Computed values

Na2LiLu3Rh3Sb3 (#44) | GGA-PBEsol | bulk modulus K: 101 GPa
Ir2ZnAl (#123) | r²SCAN | bulk modulus K: 239 GPa
HfTi3Al2 (#164) | SOGGA | bulk modulus K: 122 GPa
Ni7Al3 (C2/m) | GGA-PBEsol | bulk modulus K: 196 GPa